First-principles data

| Crystal | Symmetry | Functional | Result | measured |
|---|---|---|---|---|
| Sr2MnV2O9H | P2_1 | r²SCAN+U | spontaneous magnetization 0.25 T | - |
| Np2CrK2S6 | C2/m | r²SCAN+rVV10 | spin splitting between the valence band edges 1.69 eV; absolute difference between majority- and minority-spin CBM energies 0.81 eV | - |
| HfCr3Cu2S8 | Pmna | r2SCAN meta-GGA | Cr-projected spin moment magnitude from a calculation with spin-orbit coupling 2.72 μ_B; net spin magnetisation including spin-orbit coupling 8.11 μB per formula unit | - |
| Ag2SrNa2Sb2 | R-3m | r²SCAN+rVV10 shifted to the HSE06 gap | ordinary refractive index at 589 nm 4.48; RI at 589 nm (along c) 4.14 | - |
| IrMg2BiO8 | Cmmm | r2SCAN meta-GGA | λ_dip (reflectance) 480 nm; reflectance at the local minimum of the reflection spectrum 21 % | - |
| C8H8N8O7 | P-1 | r²SCAN+rVV10 | average QTAIM charge of C 0.51 e; average QTAIM charge of H 0.28 e; average QTAIM charge of O -0.61 e; average QTAIM charge of N -0.27 e | - |
| PtPd2 | P-3m1 | HSE06 hybrid DFT | calculated VBM–CBM gap 0.00 eV | - |
| AuNi2Ge4 | R-3m | r2SCAN meta-GGA | Ge 4p orbital occupancy per atom 2.7; EF-referenced center of mass of the occupied Ge 4p partial DOS -4.15 eV | - |
| NpNa3F8 | I4/mmm | r²SCAN+U | formation energy -3.32 eV atom⁻¹ | formation enthalpy = -3714 kJ/mol (298.15 K, derived from reaction data) |
| Sn2Zr3S8 | C2/m | r²SCAN+rVV10 | slope of Eg versus pressure -67.4 meV/GPa; calculated band gap volume deformation potential 3.37 eV; hydrostatic bulk modulus 50.0 GPa | - |
| Zr2Ni2Sn | Cmmm | r2SCAN meta-GGA | DOS at the Fermi level (SOC included) 0.54 per eV per atom | - |
| Ga2MgSr8 | C2/m | r2SCAN meta-GGA | product of resistivity and electron mean free path along the least favourable axis 75.0 ×10⁻¹⁶ Ω m²; transport spin polarisation 87 % | - |